DFT results

At the r²SCAN+rVV10 with HSE06 band edges level, a S_Cl center in Cs2GeCl6 (cesium hexachlorogermanate) in Fm-3m, No. 225 shows a no. of unpaired electrons for defect charge +3 of 0.00, a no. of unpaired electrons for defect charge +1 of 0.00, a no. of unpaired electrons for defect charge 0 of 1 and a no. of unpaired electrons for defect charge -1 of 0.00. According to r²SCAN+rVV10 with HSE06 band edges, a Pb_Tl center in TiTlLi3S4 in P-43m, No. 215 (remark: further charges may be stable) has a no. of unpaired electrons for defect charge +1 of 0.00 and a no. of unpaired electrons for defect charge 0 of 1. At the r²SCAN with HSE06 band edges level, a Sr_Ag center in AgBaSeF in P4/nmm, No. 129 (remark: further charges may be stable) shows a no. of unpaired electrons for defect charge +1 of 0.00 and a no. of unpaired electrons for defect charge 0 of 1. At the r²SCAN+rVV10 with HSE06 band edges level, Ge vacancy in Cd2GeSiAs4 in I-4 (remark: further charges may be stable) shows a no. of unpaired electrons for defect charge +2 of 0.00, a no. of unpaired electrons for defect charge 0 of 0.00 and a no. of unpaired electrons for defect charge -3 of 1.